## Ni$_7$Co$_4$Fe in P4/mmm
r²SCAN results
bulk modulus: 218 GPa

## GeSi$_2$As$_3$ in C2/m, (20$\bar{1}$) surface plane
r²SCAN results
ionization potential (IP): 5.43 eV